[PET-OMat-S (machine-learned potential)] Ga5InP4Sb2 [Pmm2]: bulk elastic modulus = 59 GPa
[SevenNet-0 (machine-learned potential)] Mn2PtNiN [P4/mmm], P = 10 GPa: bulk elastic modulus = 178 GPa
[PET-OMat-S (machine-learned potential)] Mg2FeCu3 [R-3m] (remark: not the ground state): bulk elastic modulus = 89 GPa
[MACE-MPA-0 (machine-learned potential)] Sc3GaO [C2/c]: bulk elastic modulus = 87 GPa
[r2SCAN] Cs2N3Br [P4/mbm]: bulk elastic modulus = 16 GPa
[MACE-MPA-0 (machine-learned potential)] CsPuCO5 [P63/mmc]: bulk elastic modulus = 33 GPa
[r2SCAN] PbMgSn2Te4 [Cmmm]: bulk elastic modulus = 45 GPa
[r2SCAN] Ca3GeO5 [I4/mcm]: bulk elastic modulus = 98 GPa
[MACE-MPA-0 (machine-learned potential)] Al5Pt4Mn [P4/mmm]: bulk elastic modulus = 176 GPa
[PET-OMat-S (machine-learned potential)] Li2NbVS4 [P-6m2]: bulk elastic modulus = 85 GPa
[SevenNet-l3i5 (machine-learned potential)] ScAgLi2 [Fm-3m], in the ScAgZn2 lattice: bulk elastic modulus = 48 GPa
[HSE06] PtNi2CuRu4 [P4mm]: bulk elastic modulus = 272 GPa
[r2SCAN] Nb3MoAl2C2 [P3m1]: bulk elastic modulus = 188 GPa
[MACE-MPA-0 (machine-learned potential)] HfTiPd2Ge4 [P4mm]: bulk elastic modulus = 125 GPa
[MACE-MPA-0 (machine-learned potential)] Cu3AsSeS3 [Aem2]: bulk elastic modulus = 60 GPa
[LDA] LiAgGeN2 [P-4m2]: bulk elastic modulus = 120 GPa